[GLLB-SC] orthorhombic Mg2TiS4 in Cmmm: theoretical difference between the direct and fundamental band gaps (GLLB-SC) = 0.00 eV
[r²SCAN] rhombohedral LiOCN in R3m: magnetic moment per atom = 0.0 Bohr magnetons per atom
[GGA-PBEsol] hexagonal YPd3H in P63/mmc: ρ(300 K) for 8 nm × 8 nm wire = 10.1 μΩ·cm
[r²SCAN] rhombohedral BiScO3 in R3m: low-frequency dielectric constant = 15
[r2SCAN+rVV10, averaged at 300 K] alpha-CrO(OH) in R3m: mean hole effective mass mh* = 3.42 m₀
[r²SCAN] tetragonal Cs2(N3)Cl in P4/mmm: atomic volume = 27 A^3/atom
[HSE] rhombohedral MgSn2WO6 in R3m: ΔHf = -1.8 eV per atom
[r2SCAN+rVV10] hexagonal KNaTe2 in P63/mmc: magnetic moment per atom = 0.0 Bohr magnetons per atom
[GGA-PBEsol] tetragonal Mo3Si4 in I4/mmm: density = 7.00 g/cm^3, D(EF) = 0.24 per eV per atom
[r2SCAN+rVV10] rhombohedral LaBiTe2 in R-3m: ΔHf = -0.7 eV per atom
[GGA-PBEsol] hexagonal PbNbS2 in P-6m2: magnetic moment per atom = 0.0 Bohr magnetons per atom
[r2SCAN+rVV10] monoclinic Te3O5F2 in P21: low-frequency dielectric constant = 15
[r2SCAN, from the optical spectrum] hexagonal ThCoGa in P-62m: ωp,intra = 3.15 eV
[r²SCAN] rhombohedral CaInF3 in R-3c: atomic volume = 17 A^3/atom
[r²SCAN] orthorhombic Sm2B3C2 in Cmmm: ΔHf = -0.6 eV per atom
[r2SCAN+U] rhombohedral Tl2NiMnO6 in R3: smallest separation ΔE_min to the next band for near-edge hole states = 0.00 eV, smallest principal effective mass of holes = 1.54 m₀, hole effective mass in the heaviest direction = 1.62 m₀, VB1–VB2 splitting at the VBM = 0.32 eV, energy separation between the CBM and the opposite-spin conduction band edge = 0.07 eV, depth of the highest opposite-spin valence state below the valence band maximum = 0.42 eV